First-principles data

1. B1 Ir1 Pd1 (Fdd2): DFT (r2SCAN) unscreened plasma energy of the conduction electrons 3.34 eV, minimum unscreened plasma energy over polarizations 2.73 eV, −ε_1/ε_2 at 633 nm 0.03, solar energy absorption of an opaque layer 42 %, daylight transmittance of a 10 nm film 26 %, spectral extent of optical hyperbolicity 0.00 eV
2. Nd2 Ni12 P7 (P6̄): DFT (r2SCAN) unscreened plasma energy of the conduction electrons 2.02 eV, minimum unscreened plasma energy over polarizations 1.33 eV, lowest bulk plasmon energy 18.63 eV, −ε_1/ε_2 at 633 nm 0.03, solar energy absorption of an opaque layer 45 %, daylight transmittance of a 10 nm film 33 %
3. Mg3IrPt2 (Cmmm): DFT (r2SCAN) unscreened plasma energy of the conduction electrons 5.74 eV, minimum unscreened plasma energy over polarizations 5.46 eV, lowest bulk plasmon energy 16.17 eV, −ε_1/ε_2 at 633 nm 0.68, solar energy absorption of an opaque layer 31 %, daylight transmittance of a 10 nm film 26 %
4. W2P3 (C2/m): DFT (r2SCAN) unscreened plasma energy of the conduction electrons 2.89 eV, minimum unscreened plasma energy over polarizations 2.10 eV, lowest bulk plasmon energy 22.67 eV, solar energy absorption of an opaque layer 52 %, daylight transmittance of a 10 nm film 29 %, spectral extent of optical hyperbolicity 0.00 eV
5. S1 Te4 Y5 (I4/mmm): r2SCAN+rVV10 unscreened plasma energy of the conduction electrons 3.66 eV, minimum unscreened plasma energy over polarizations 0.89 eV, lowest bulk plasmon energy 16.24 eV, −ε_1/ε_2 at 633 nm 0.00, solar energy absorption of an opaque layer 52 %, daylight transmittance of a 10 nm film 59 %
6. C1 N1 Sc6 Sn2 (P4/mmm): DFT (r2SCAN) unscreened plasma energy of the conduction electrons 3.21 eV, minimum unscreened plasma energy over polarizations 3.00 eV, lowest bulk plasmon energy 14.63 eV, solar energy absorption of an opaque layer 55 %, daylight transmittance of a 10 nm film 35 %, spectral extent of optical hyperbolicity 0.00 eV
7. Rh2 Sn3 (P6₃/mmc): DFT (r2SCAN) unscreened plasma energy of the conduction electrons 5.33 eV, minimum unscreened plasma energy over polarizations 3.87 eV, lowest bulk plasmon energy 14.92 eV, solar energy absorption of an opaque layer 42 %, daylight transmittance of a 10 nm film 28 %, spectral extent of optical hyperbolicity 0.00 eV
8. Ir1 Tc1 (P6̄m2): DFT (r2SCAN) unscreened plasma energy of the conduction electrons 7.97 eV, minimum unscreened plasma energy over polarizations 7.81 eV, solar energy absorption of an opaque layer 32 %, daylight transmittance of a 10 nm film 6 %, spectral extent of optical hyperbolicity 0.00 eV, absorptive part ε_2 of the interband dielectric function averaged from 800 to 2500 nm 29
9. Au3 Pd3 Zr2 (R32): DFT (r2SCAN) unscreened plasma energy of the conduction electrons 3.99 eV, lowest bulk plasmon energy 0.88 eV, width Δ(ħω) of the transparency band above the plasmon 0.00 eV, solar energy absorption of an opaque layer 50 %, daylight transmittance of a 10 nm film 16 %, spectral extent of optical hyperbolicity 0.00 eV
10. Al2 Au5 Zn5 (R3̄m): DFT (r2SCAN) unscreened plasma energy of the conduction electrons 6.98 eV, minimum unscreened plasma energy over polarizations 5.57 eV, lowest bulk plasmon energy 12.33 eV, −ε_1/ε_2 at 633 nm 0.80, solar energy absorption of an opaque layer 23 %, daylight transmittance of a 10 nm film 17 %
11. MgZr2Ga (P4/mmm): DFT (r2SCAN) unscreened plasma energy of the conduction electrons 4.26 eV, minimum unscreened plasma energy over polarizations 3.01 eV, lowest bulk plasmon energy 15.29 eV, solar energy absorption of an opaque layer 43 %, daylight transmittance of a 10 nm film 27 %, spectral extent of optical hyperbolicity 0.00 eV
12. Ca5 Cu3 (I4/mcm): DFT (r2SCAN) unscreened plasma energy of the conduction electrons 3.20 eV, minimum unscreened plasma energy over polarizations 3.02 eV, lowest bulk plasmon energy 9.60 eV, −ε_1/ε_2 at 633 nm 1.3, solar energy absorption of an opaque layer 29 %, daylight transmittance of a 10 nm film 48 %
13. Ho2OsB6 (Pbam): DFT (r2SCAN) unscreened plasma energy of the conduction electrons 1.71 eV, minimum unscreened plasma energy over polarizations 1.26 eV, lowest bulk plasmon energy 20.50 eV, solar energy absorption of an opaque layer 56 %, daylight transmittance of a 10 nm film 27 %, spectral extent of optical hyperbolicity 0.00 eV
14. Nb1 Ta2 Te6 (C2/m): r2SCAN+rVV10 unscreened plasma energy of the conduction electrons 2.23 eV, minimum unscreened plasma energy over polarizations 1.32 eV, lowest bulk plasmon energy 19.41 eV, solar energy absorption of an opaque layer 57 %, daylight transmittance of a 10 nm film 37 %, spectral extent of optical hyperbolicity 0.00 eV
15. Ag1 Cu3 Ge4 La2 (P4̄m2): DFT (r2SCAN) unscreened plasma energy of the conduction electrons 4.19 eV, minimum unscreened plasma energy over polarizations 3.49 eV, lowest bulk plasmon energy 14.24 eV, solar energy absorption of an opaque layer 42 %, daylight transmittance of a 10 nm film 25 %, spectral extent of optical hyperbolicity 0.00 eV
16. Ca2 Cu1 Ga3 Pt4 (P4̄m2): DFT (r2SCAN) unscreened plasma energy of the conduction electrons 4.29 eV, minimum unscreened plasma energy over polarizations 4.21 eV, lowest bulk plasmon energy 13.40 eV, −ε_1/ε_2 at 633 nm 0.44, solar energy absorption of an opaque layer 36 %, daylight transmittance of a 10 nm film 28 %